Relaxed structures from a DFT study of interstitial Cu at the Sb core of the 90° Shockley partial in GaSb (F-43m)

They can include metastable forms and reference structures, such as a clean host or a free molecule. Learned potentials proposed many of the starting structures, and made any amorphous part.

The defect in the dipole's cell (CuGa288Sb288, charge -3), relaxed in r2SCAN:
577
Lattice="21.2393 -21.3152 0.0118 23.7565 21.3152 -0.032 0 0 17.3492" pbc="T T T"
Sb 22.112 -18.213 0.034
Ga 24.584 -17.307 0.025
Sb 16.941 -14.677 0.014
Sb 24.481 -14.65 0.015
Ga 19.452 -13.776 0.017
Ga 26.946 -13.71 0.005
Sb 11.873 -11.14 0.012
Sb 19.432 -11.111 0.013
Sb 26.921 -11.068 0
Ga 21.944 -10.219 0.009
Sb 21.988 -7.559 0.012
Ga 16.982 -6.667 0.003
Ga 24.498 -6.657 0.007
Ga 31.937 -6.685 -0.002
Ga 9.312 -6.63 0.015
Sb 39.256 -4.146 0.018
Sb 9.225 -3.962 0.022
Sb 17.109 -4.004 -0.001
Sb 24.625 -4 0.013
Sb 32.012 -4.046 -0.001
Ga 34.505 -3.221 0.002
Ga 4.171 -3.102 0.027
Ga 19.662 -3.126 0.006
Ga 27.138 -3.09 0.007
Sb 20.009 -0.478 0.006
Sb 41.381 -0.499 0.007
Sb 27.414 -0.438 0.029
Ga 22.527 0.437 0
Ga 29.937 0.459 0.041
Sb 38.286 3.01 0.003
Sb 22.833 3.087 -0.001
Sb 30.381 3.099 0.002
Sb 15.502 3.229 -0.001
Ga 32.986 3.932 0
Ga 17.982 4.043 -0.002
Ga 25.354 3.999 -0.001
Ga 40.789 3.972 -0.005
Sb 33.048 6.618 -0.008
Sb 18.058 6.674 -0.01
Sb 25.486 6.659 -0.006
Ga 20.545 7.547 -0.008
Ga 35.603 7.464 -0.013
Ga 28.005 7.555 -0.007
Sb 20.581 10.189 -0.01
Sb 28.055 10.218 -0.009
Ga 15.621 11.022 -0.017
Ga 23.065 11.095 -0.009
Ga 30.573 11.107 -0.013
Sb 15.609 13.642 -0.017
Sb 23.042 13.746 -0.006
Sb 30.558 13.774 -0.015
Ga 18.078 14.542 -0.005
Ga 25.528 14.652 -0.009
Sb 25.439 17.307 -0.005
Ga 20.433 18.157 -0.007
Sb 3.824 -0.444 0.125
Ga 8.609 0.432 0.082
Ga 38.875 0.397 0.105
Ga 1.296 0.453 0.083
Ga 14.936 0.67 0.348
Ga 12.652 0.663 1.348
Sb 13.233 -3.876 2.005
Sb 11.863 3.154 2.026
Sb 30.631 -11.073 2.141
Ga 13.177 -6.568 2.095
Ga 15.86 -3.061 2.145
Ga 7.026 4.066 2.128
Ga 14.273 4.147 2.131
Ga 9.412 7.613 2.096
Sb 18.342 -18.23 2.197
Ga 20.833 -17.316 2.196
Sb 20.728 -14.659 2.185
Sb 28.187 -14.609 2.156
Ga 15.626 -13.833 2.186
Ga 23.224 -13.763 2.179
Sb 15.641 -11.138 2.174
Sb 23.198 -11.105 2.175
Ga 10.621 -10.188 2.184
Ga 18.162 -10.231 2.184
Ga 25.69 -10.193 2.174
Ga 33.127 -10.241 2.156
Sb 18.212 -7.555 2.191
Sb 33.129 -7.613 2.163
Sb 10.64 -7.485 2.177
Sb 25.735 -7.542 2.172
Ga 35.627 -6.814 2.166
Ga 20.741 -6.673 2.183
Ga 28.235 -6.645 2.16
Sb 35.634 -4.208 2.169
Sb 5.475 -3.967 2.201
Sb 20.872 -4.01 2.193
Sb 28.354 -3.992 2.165
Ga 38.06 -3.217 2.178
Ga 23.403 -3.104 2.183
Ga 30.858 -3.101 2.167
Ga 7.981 -3.023 2.237
Sb 37.618 -0.622 2.193
Sb 23.679 -0.451 2.203
Sb 31.204 -0.462 2.162
Sb 16.403 -0.443 2.243
Ga 33.788 0.314 2.159
Ga 18.894 0.428 2.202
Ga 42.532 0.435 2.184
Ga 26.21 0.464 2.195
Sb 34.24 2.982 2.162
Sb 4.594 3.104 2.181
Sb 19.133 3.084 2.168
Sb 26.583 3.111 2.17
Ga 36.88 3.789 2.174
Ga 21.629 3.984 2.171
Ga 29.139 4.003 2.169
Sb 36.866 6.516 2.158
Sb 21.755 6.639 2.162
Sb 29.258 6.671 2.163
Sb 14.342 6.757 2.16
Ga 16.842 7.546 2.16
Ga 31.801 7.541 2.162
Ga 24.253 7.551 2.164
Sb 16.86 10.172 2.156
Sb 24.306 10.209 2.162
Sb 31.849 10.224 2.155
Ga 19.342 11.053 2.162
Ga 26.808 11.116 2.161
Sb 19.319 13.688 2.164
Sb 26.797 13.777 2.163
Ga 21.78 14.623 2.158
Ga 29.304 14.684 2.163
Sb 21.689 17.273 2.16
Ga 24.148 18.189 2.157
Sb 23.808 20.846 2.177
Ga 5.118 0.464 2.273
Sb 7.703 -0.356 2.426
Sb 12.666 -0.387 3.875
Ga 12.087 -2.985 4.228
Ga 10.663 4.117 4.224
Sb 10.65 6.746 4.247
Sb 24.478 -14.648 4.347
Ga 26.957 -13.743 4.338
Sb 19.436 -11.123 4.346
Sb 26.926 -11.091 4.336
Ga 14.382 -10.188 4.331
Ga 21.947 -10.225 4.344
Ga 29.41 -10.193 4.317
Sb 21.999 -7.565 4.342
Sb 29.438 -7.551 4.329
Sb 14.41 -7.489 4.305
Ga 24.506 -6.653 4.339
Ga 31.933 -6.692 4.33
Sb 32.008 -4.054 4.334
Sb 39.263 -4.122 4.341
Sb 24.643 -3.998 4.34
Ga 34.499 -3.223 4.334
Ga 27.156 -3.086 4.334
Sb 34.968 -0.637 4.336
Sb 27.464 -0.438 4.333
Ga 38.816 0.31 4.348
Ga 30.009 0.452 4.329
Sb 38.276 2.964 4.333
Sb 15.42 3.094 4.276
Sb 22.838 3.092 4.342
Sb 30.39 3.1 4.332
Sb 8.199 3.231 4.331
Ga 32.992 3.928 4.33
Ga 40.769 3.949 4.33
Ga 17.91 3.965 4.329
Ga 25.36 4.009 4.338
Sb 18.03 6.616 4.326
Sb 33.053 6.615 4.326
Sb 25.497 6.671 4.332
Ga 20.52 7.511 4.331
Ga 35.604 7.472 4.323
Ga 13.123 7.61 4.327
Ga 28.017 7.577 4.33
Sb 13.122 10.231 4.325
Sb 20.567 10.159 4.328
Sb 28.08 10.246 4.327
Ga 15.628 11.033 4.325
Ga 23.049 11.081 4.329
Ga 30.605 11.155 4.324
Sb 15.618 13.651 4.325
Sb 23.026 13.736 4.328
Sb 30.624 13.84 4.324
Ga 18.08 14.565 4.329
Ga 25.511 14.64 4.327
Sb 25.411 17.295 4.328
Ga 20.446 18.171 4.33
Sb 22.115 -18.209 4.361
Ga 24.59 -17.301 4.358
Sb 16.94 -14.698 4.351
Ga 19.449 -13.788 4.353
Sb 11.874 -11.136 4.35
Ga 16.954 -6.629 4.357
Ga 9.397 -6.513 4.356
Sb 17.045 -3.955 4.368
Sb 9.427 -3.8 4.363
Ga 4.133 -3.112 4.356
Ga 19.619 -3.105 4.356
Sb 3.775 -0.454 4.363
Sb 19.948 -0.456 4.438
Sb 41.372 -0.492 4.358
Ga 15.149 0.42 4.394
Ga 22.482 0.443 4.39
Ga 1.261 0.454 4.355
Ga 8.807 0.669 4.697
Ga 11.083 0.658 5.701
Sb 11.812 3.15 6.373
Ga 9.42 7.59 6.436
Sb 18.347 -18.234 6.529
Ga 20.837 -17.321 6.53
Sb 20.731 -14.661 6.523
Sb 28.181 -14.604 6.522
Ga 15.624 -13.835 6.51
Ga 23.226 -13.765 6.519
Sb 15.641 -11.141 6.495
Sb 23.198 -11.106 6.514
Sb 30.633 -11.089 6.479
Ga 10.62 -10.192 6.518
Ga 18.164 -10.241 6.51
Ga 25.69 -10.194 6.502
Ga 33.118 -10.227 6.5
Sb 18.221 -7.57 6.505
Sb 33.125 -7.604 6.502
Sb 10.638 -7.49 6.523
Sb 25.733 -7.541 6.507
Ga 35.625 -6.814 6.504
Ga 20.749 -6.681 6.508
Ga 13.171 -6.572 6.495
Ga 28.232 -6.641 6.497
Sb 35.63 -4.21 6.501
Sb 5.445 -3.998 6.513
Sb 20.883 -4.021 6.505
Sb 28.35 -3.989 6.504
Sb 13.221 -3.878 6.484
Ga 38.054 -3.22 6.503
Ga 7.939 -3.052 6.51
Ga 23.414 -3.112 6.505
Ga 30.857 -3.104 6.502
Sb 37.61 -0.624 6.5
Sb 23.74 -0.463 6.514
Sb 31.183 -0.463 6.506
Ga 33.763 0.311 6.503
Ga 42.575 0.434 6.514
Ga 26.252 0.465 6.493
Sb 34.233 2.978 6.498
Sb 4.585 3.116 6.518
Sb 19.104 3.073 6.507
Sb 26.592 3.114 6.502
Ga 36.875 3.787 6.486
Ga 14.296 4.011 6.462
Ga 21.612 3.972 6.504
Ga 29.144 4.006 6.497
Ga 7.03 4.075 6.524
Sb 36.863 6.515 6.49
Sb 21.747 6.63 6.502
Sb 14.322 6.661 6.479
Sb 29.26 6.673 6.496
Ga 16.816 7.513 6.49
Ga 24.246 7.542 6.498
Ga 31.802 7.543 6.491
Sb 16.85 10.149 6.492
Sb 24.3 10.2 6.496
Sb 31.848 10.225 6.492
Ga 19.334 11.042 6.495
Ga 26.801 11.103 6.494
Sb 19.318 13.681 6.492
Sb 26.783 13.762 6.493
Ga 21.781 14.623 6.498
Ga 29.286 14.661 6.486
Sb 21.696 17.276 6.497
Ga 24.157 18.197 6.503
Sb 23.871 20.861 6.522
Ga 15.812 -3.02 6.561
Sb 7.353 -0.435 6.614
Ga 18.651 0.434 6.598
Ga 4.875 0.455 6.566
Sb 16.052 -0.358 6.748
Sb 11.079 -0.415 8.204
Ga 29.412 -10.188 8.648
Sb 14.445 -7.543 8.64
Ga 11.721 -3.011 8.554
Ga 38.87 0.394 8.583
Ga 29.935 0.459 8.642
Ga 10.676 4.097 8.561
Sb 10.639 6.725 8.605
Ga 13.122 7.576 8.642
Sb 13.119 10.205 8.647
Sb 22.112 -18.213 8.703
Ga 24.584 -17.307 8.697
Sb 16.94 -14.678 8.685
Sb 24.481 -14.65 8.688
Ga 19.451 -13.777 8.689
Ga 26.946 -13.709 8.679
Sb 11.873 -11.14 8.689
Sb 19.432 -11.111 8.686
Sb 26.921 -11.068 8.674
Ga 14.392 -10.227 8.667
Ga 21.944 -10.219 8.682
Sb 21.988 -7.559 8.683
Sb 29.442 -7.546 8.662
Ga 16.982 -6.667 8.677
Ga 24.498 -6.657 8.677
Ga 31.937 -6.684 8.671
Ga 9.312 -6.63 8.691
Sb 39.256 -4.144 8.661
Sb 9.225 -3.962 8.697
Sb 17.109 -4.004 8.673
Sb 24.625 -4 8.681
Sb 32.013 -4.045 8.671
Ga 34.505 -3.216 8.665
Ga 4.171 -3.102 8.701
Ga 19.662 -3.126 8.68
Ga 27.137 -3.09 8.669
Sb 35.004 -0.629 8.668
Sb 20.008 -0.478 8.679
Sb 41.38 -0.498 8.674
Sb 27.413 -0.438 8.672
Ga 22.527 0.437 8.671
Ga 1.296 0.453 8.744
Sb 38.285 3.01 8.658
Sb 8.26 3.112 8.662
Sb 22.833 3.087 8.673
Sb 30.38 3.1 8.666
Sb 15.502 3.229 8.674
Ga 32.986 3.933 8.661
Ga 17.982 4.043 8.674
Ga 25.354 3.999 8.67
Ga 40.788 3.971 8.66
Sb 33.048 6.618 8.662
Sb 18.059 6.674 8.666
Sb 25.486 6.658 8.668
Ga 20.545 7.547 8.669
Ga 35.602 7.465 8.66
Ga 28.005 7.555 8.666
Sb 20.581 10.19 8.668
Sb 28.056 10.218 8.665
Ga 15.621 11.022 8.66
Ga 23.065 11.095 8.665
Ga 30.573 11.107 8.662
Sb 15.609 13.643 8.662
Sb 23.042 13.746 8.664
Sb 30.558 13.774 8.661
Ga 18.077 14.543 8.659
Ga 25.528 14.652 8.666
Sb 25.439 17.307 8.667
Ga 20.433 18.158 8.66
Sb 3.823 -0.444 8.795
Ga 8.609 0.432 8.755
Ga 14.936 0.67 9.024
Ga 12.652 0.663 10.024
Sb 13.234 -3.876 10.68
Sb 37.685 -0.643 10.701
Ga 33.651 0.341 10.723
Sb 11.862 3.154 10.7
Sb 28.186 -14.61 10.83
Sb 15.639 -11.14 10.847
Sb 23.196 -11.106 10.848
Sb 30.63 -11.075 10.815
Ga 25.688 -10.196 10.847
Ga 33.127 -10.243 10.829
Sb 33.125 -7.615 10.837
Sb 25.728 -7.545 10.844
Ga 35.623 -6.809 10.843
Ga 28.226 -6.65 10.831
Ga 13.177 -6.569 10.77
Sb 35.624 -4.199 10.84
Sb 28.337 -3.998 10.834
Ga 38.062 -3.242 10.827
Ga 15.862 -3.062 10.821
Ga 30.839 -3.112 10.832
Sb 31.107 -0.462 10.8
Ga 42.553 0.452 10.828
Sb 34.223 2.98 10.833
Sb 19.134 3.083 10.843
Sb 26.583 3.11 10.841
Ga 36.882 3.768 10.835
Ga 21.63 3.983 10.847
Ga 29.137 3.999 10.836
Ga 7.026 4.065 10.801
Ga 14.273 4.148 10.806
Sb 36.863 6.503 10.831
Sb 21.756 6.638 10.838
Sb 29.258 6.668 10.835
Sb 14.342 6.758 10.834
Ga 16.843 7.546 10.835
Ga 24.254 7.549 10.839
Ga 31.801 7.538 10.834
Ga 9.412 7.612 10.77
Sb 16.86 10.172 10.832
Sb 24.306 10.208 10.836
Sb 31.85 10.222 10.83
Ga 19.34 11.061 10.837
Ga 26.809 11.114 10.836
Sb 19.315 13.699 10.837
Sb 26.798 13.777 10.837
Ga 21.782 14.618 10.83
Ga 29.304 14.684 10.838
Sb 21.693 17.268 10.824
Ga 24.151 18.189 10.831
Sb 23.821 20.848 10.847
Sb 18.346 -18.22 10.865
Ga 20.84 -17.315 10.867
Sb 20.729 -14.658 10.857
Ga 15.624 -13.837 10.856
Ga 23.225 -13.763 10.852
Ga 10.621 -10.19 10.86
Ga 18.162 -10.232 10.857
Sb 18.212 -7.556 10.864
Sb 10.64 -7.486 10.853
Ga 20.742 -6.673 10.856
Sb 5.475 -3.967 10.875
Sb 20.874 -4.01 10.865
Ga 23.405 -3.105 10.854
Ga 7.981 -3.022 10.911
Sb 23.687 -0.452 10.871
Sb 16.405 -0.444 10.919
Ga 18.898 0.427 10.878
Ga 5.117 0.464 10.945
Ga 26.22 0.462 10.853
Sb 4.593 3.104 10.854
Sb 7.702 -0.356 11.1
Sb 12.666 -0.387 12.551
Ga 12.087 -2.985 12.903
Ga 10.662 4.118 12.899
Sb 10.649 6.746 12.922
Sb 22.114 -18.209 13.035
Ga 24.59 -17.304 13.032
Sb 16.947 -14.678 13.025
Sb 24.475 -14.652 13.021
Ga 19.459 -13.78 13.028
Ga 26.953 -13.751 13.013
Sb 11.874 -11.143 13.025
Sb 19.439 -11.118 13.021
Sb 26.915 -11.102 13.011
Ga 14.382 -10.191 13.006
Ga 21.949 -10.223 13.019
Ga 29.398 -10.212 12.992
Sb 21.997 -7.564 13.017
Sb 29.409 -7.575 13.003
Sb 14.41 -7.492 12.98
Ga 24.503 -6.653 13.014
Ga 31.9 -6.736 13.005
Ga 16.955 -6.63 13.032
Ga 9.397 -6.512 13.031
Sb 31.942 -4.107 13.008
Sb 39.251 -4.105 13.018
Sb 17.047 -3.956 13.043
Sb 24.638 -3.999 13.014
Sb 9.426 -3.799 13.038
Ga 34.427 -3.31 13.007
Ga 4.134 -3.113 13.03
Ga 19.622 -3.106 13.03
Ga 27.15 -3.089 13.009
Sb 34.427 -0.691 13.004
Sb 3.779 -0.454 13.038
Sb 41.479 -0.521 13.034
Sb 27.446 -0.44 13.008
Cu 36.824 -0.308 13.031
Ga 39.039 0.391 13.01
Ga 1.268 0.456 13.03
Ga 29.979 0.458 13.005
Sb 38.308 2.991 13.006
Sb 15.42 3.095 12.95
Sb 22.841 3.089 13.017
Sb 30.38 3.1 13.007
Sb 8.198 3.231 13.005
Ga 32.979 3.925 13.004
Ga 17.911 3.964 13.004
Ga 25.363 4.005 13.013
Ga 40.802 3.978 13.005
Sb 18.031 6.615 13
Sb 33.051 6.611 13.001
Sb 25.498 6.668 13.006
Ga 20.52 7.513 13.006
Ga 35.604 7.463 12.998
Ga 13.123 7.611 13.002
Ga 28.019 7.572 13.004
Sb 13.121 10.231 12.999
Sb 20.566 10.163 13.003
Sb 28.081 10.243 13.002
Ga 15.628 11.034 13
Ga 23.049 11.08 13.003
Ga 30.605 11.153 12.998
Sb 15.616 13.653 12.998
Sb 23.027 13.735 13.002
Sb 30.624 13.838 12.999
Ga 18.076 14.574 13.005
Ga 25.511 14.64 13.002
Sb 25.411 17.295 13.002
Ga 20.453 18.127 13.005
Sb 19.957 -0.457 13.113
Ga 15.15 0.42 13.069
Ga 22.496 0.439 13.064
Ga 8.805 0.669 13.372
Ga 11.082 0.657 14.376
Sb 11.811 3.151 15.047
Ga 14.296 4.012 15.137
Ga 9.42 7.588 15.112
Sb 18.351 -18.223 15.21
Ga 20.844 -17.319 15.208
Sb 20.732 -14.66 15.2
Sb 28.18 -14.606 15.197
Ga 15.622 -13.838 15.189
Ga 23.228 -13.765 15.195
Sb 15.639 -11.143 15.171
Sb 23.196 -11.107 15.19
Sb 30.631 -11.091 15.154
Ga 10.62 -10.193 15.192
Ga 18.164 -10.243 15.187
Ga 25.688 -10.197 15.178
Ga 33.118 -10.23 15.177
Sb 18.221 -7.571 15.181
Sb 33.12 -7.607 15.177
Sb 10.638 -7.492 15.196
Sb 25.726 -7.544 15.184
Ga 35.621 -6.812 15.175
Ga 20.749 -6.682 15.184
Ga 13.172 -6.573 15.169
Ga 28.223 -6.646 15.176
Sb 35.618 -4.204 15.177
Sb 5.445 -3.998 15.188
Sb 20.884 -4.022 15.181
Sb 28.334 -3.994 15.185
Sb 13.222 -3.879 15.159
Ga 38.054 -3.246 15.208
Ga 7.939 -3.052 15.185
Ga 23.416 -3.113 15.184
Ga 30.838 -3.114 15.186
Ga 15.813 -3.021 15.235
Sb 23.747 -0.464 15.196
Sb 31.092 -0.463 15.217
Ga 4.874 0.455 15.244
Ga 26.262 0.463 15.185
Ga 42.598 0.453 15.222
Sb 34.218 2.976 15.176
Sb 4.584 3.116 15.194
Sb 19.105 3.072 15.181
Sb 26.592 3.113 15.181
Ga 36.878 3.765 15.174
Ga 21.614 3.97 15.178
Ga 29.143 4.002 15.18
Ga 7.029 4.074 15.2
Sb 36.862 6.502 15.166
Sb 21.747 6.629 15.174
Sb 14.321 6.662 15.153
Sb 29.26 6.67 15.174
Ga 16.816 7.513 15.164
Ga 24.247 7.54 15.173
Ga 31.802 7.54 15.169
Sb 16.85 10.149 15.165
Sb 24.3 10.199 15.17
Sb 31.849 10.223 15.167
Ga 19.332 11.048 15.168
Ga 26.801 11.102 15.168
Sb 19.315 13.69 15.169
Sb 26.784 13.761 15.167
Ga 21.783 14.617 15.175
Ga 29.286 14.661 15.16
Sb 21.701 17.27 15.182
Ga 24.161 18.197 15.178
Sb 23.886 20.863 15.203
Sb 7.352 -0.434 15.289
Ga 33.635 0.339 15.283
Ga 18.655 0.433 15.271
Sb 37.663 -0.648 15.358
Sb 16.055 -0.359 15.422
Sb 11.078 -0.416 16.879
Ga 11.721 -3.011 17.228
Ga 10.675 4.097 17.236
Ga 14.392 -10.227 17.343
Ga 29.412 -10.188 17.323
Sb 14.445 -7.543 17.315
Sb 29.442 -7.546 17.337
Sb 35.006 -0.634 17.322
Sb 8.26 3.112 17.337
Sb 10.639 6.725 17.281
Ga 13.122 7.576 17.318
Sb 13.119 10.204 17.323
